Computed values

ferroelectric orthorhombic hafnium dioxide, defect pair of a Mg-for-Hf substitution and a N-for-O substitution, charge +2, at a 3-fold site of O, C1 symmetry, local vibrational mode: the highest of 2 by HSE06 at r2SCAN's lattice (remark: its lab check passed, but had no case like this) → harmonic vibrational wavenumber 1208 1/cm
4H-carborundum, defect pair of a C antisite on the Si site and a Ga-for-Si substitution, 4H polytype, charge -1, Cs symmetry, local vibrational mode: the highest of 4, mostly of atoms other than the defect's C, in a phonon gap by r2SCAN meta-GGA (remark: its lab check passed, but had no case like this) → harmonic vibrational wavenumber 706 1/cm
α-cristobalite SiO2(101) with 4.9 single silanols per nm², band of the torsion of OH bonded to Si (one mode per cell) at the reacting site after the step O-HfI3* + H → O-HfI2* + HI (earlier: HfI4 binds at O-H and loses I as HI), 1.6 nm² cell by DFT (PBEsol) (remark: such values missed their lab check in r2SCAN+rVV10; the product may have lower forms) → ω_harm 461 1/cm
hydrogen-terminated silicon (100)-(2×1) with one hydrogen atom at each end of every dimer, band of the bend of CH bonded to two C (the 9th highest in wavenumber of 9 such; one mode per cell) at the reacting site after the step Si-H* + SiPh(OMe)3 → Si-SiPh(OMe)2* + MeOH, slab model with a cell area of 1.2 nm² by DFT (PBEsol) (remark: the product may have lower forms) → ω_harm 690 1/cm
molybdenite (molybdenum(IV) sulfide) (#194), defect pair of a F-for-S substitution and an O-for-S substitution, 2H polytype, at the measured lattice, charge 0, Cs symmetry, local vibrational mode: the 2nd highest of 4 by DFT (PBEsol) → harmonic vibrational wavenumber 505 1/cm
cubic boron monoarsenide, defect pair of a C-for-As substitution and a Si-for-B substitution, charge 0, C3v symmetry, local vibrational mode: the 9th highest of 9, shared by the defect's C and Si, in a phonon gap by r2SCAN meta-GGA (remark: its lab check passed, but had no case like this) → harmonic vibrational wavenumber 384 1/cm, vibrational frequency in the harmonic approximation with the defect's C labelled as ¹³C rather than ¹²C 381 1/cm, harmonic wavenumber for ²⁸Si → ³⁰Si isotopic substitution at the Si atom of the defect 377 1/cm
bare GaN(10-10), band of the Ga-Cl stretch of Cl bonded to Ga (one mode per cell) at the reacting site after the step MoO2Cl2 → MoO2Cl* + Cl*, 1.0 nm² cell by DFT (PBEsol) (remark: the product may have lower forms) → ω_harm 393 1/cm
clean Ru(0001) surface, band of the C-O stretch of CO bonded to W (the lower in wavenumber of 2 such; 2 modes per cell) at the reacting site after the step W(CO)6 → W(CO)5* + CO*, slab model with a cell area of 1.0 nm² by DFT (PBEsol) (remark: such values missed their lab check in r2SCAN+rVV10; the product may have lower forms) → ω_harm (intensity-weighted mean) 2018 1/cm
clean Rh(111) surface, band of the antisymmetric B-F stretch of F bonded to B (one mode per cell) at the reacting site before the step F* + BF2* → BF3 (earlier: BF3 dissociates at its bond to F), slab model with a cell area of 1.0 nm² by DFT (PBEsol) (remark: such values missed their lab check in r2SCAN+rVV10) → ω_harm 1164 1/cm
cadmium(II) telluride, defect pair of a P-for-Te substitution and a P-for-Te substitution, charge +2, C1 symmetry, further mode above the host's phonon bands: the highest of 3, largest on a Cd with 3 Te as neighbours by r2SCAN meta-GGA → harmonic vibrational wavenumber 173 1/cm
magnesia, defect pair of a N-for-O substitution and a N-for-O substitution, charge +3, C2v symmetry, local vibrational mode: the 2nd highest of 2, an asymmetric Mg-N-Mg stretch by RPBE at r2SCAN's lattice (remark: its lab check passed, but had no case like this) → harmonic vibrational wavenumber 787 1/cm
clean Mo(110) surface, gain peak (mostly the umbrella of CH3 bonded to three Mo) in the infrared difference spectrum (after less before, reacting groups only, field normal to the surface, 20 cm-1 line width) of the step InMe3 → InMe2* + Me*, slab model with a cell area of 1.1 nm² by r2SCAN+rVV10 (remark: such values missed their lab check in r2SCAN+rVV10; the product may have lower forms) → ω_harm 1240 1/cm
hydroxylated α-Al2O3(0001), with 15.3 bridging OH per nm², band of the symmetric C-H stretch of CH3 bonded to Si (3 modes per cell) at the reacting site before the step O-SiMe3* + AlMe3 → O-AlMe2* + SiMe4 (earlier: SiMe3(NMe2) binds at O-H and loses NMe2 as HNMe2), 1.4 nm² cell by DFT (PBEsol) (remark: such values missed their lab check in r2SCAN+rVV10) → ω_harm (intensity-weighted mean) 2936 1/cm
wurtzite ZnO (P63mc), Na on Zn's site next to Si on Zn's site, charge +1, C1 symmetry, local vibrational mode: the highest of 4, mainly a stretch of O-Si by PBEsol at r2SCAN's lattice (remark: its lab check passed, but had no case like this) → harmonic vibrational wavenumber 872 1/cm
zinc(II) selenide, defect pair of a Cl-for-Se substitution and a Li-for-Zn substitution, charge 0, C3v symmetry, local vibrational mode: the 2nd highest of 2 by PBEsol at r2SCAN's lattice → harmonic vibrational frequency (64-site supercell, single k-point) 298 1/cm
CuAu-I ordered In0.5Ga0.5As, defect pair of a S-for-As substitution and an interstitial H atom, In and Ga in alternate (001) planes (the real alloy is mostly random), charge 0, Cs symmetry, local vibrational mode: the 3rd highest of 5, a bend or wag of H across its bond to Ga by r2SCAN meta-GGA → harmonic vibrational wavenumber 698 1/cm, harmonic vibrational frequency (64-site supercell, single k-point) 703 1/cm, harmonic LVM frequency ω after D-for-H substitution at the defect 496 1/cm